| Compound | Case | Method | Remark | Arrhenius activation energy for reaction from the adsorbed state (250 °C) [eV] | log10 of the first-order rate constant for reaction of the adsorbed species, in s⁻¹, at 250 °C | lg(k_rev/s⁻¹), T = 250 °C | log10 γ (γ = reaction probability per collision) at 250 °C |
|---|---|---|---|---|---|---|---|
| methylated amorphous SiO₂ as a model for SiOCH, with 2.8 Si–CH₃ nm⁻² and 1.4 OH nm⁻² | reaction OH* + CF3C2H4SH → C3H4F3S* + H2O, 10 Pa gas pressure, 1.45 nm² cell | transition-state theory on rev-vdW-DF2//r2SCAN+rVV10 | this method missed its lab check on sticking probabilities; one patch of a glass that a learned potential made; the slab may have a lower form | 1.54 | -3.1 | 3.5 | -15.3 |